Simulation summary

With r²SCAN, we obtain for BiOBr [Pnma] a longest distance from Bi to its first shell of neighbours of 2.253 Å.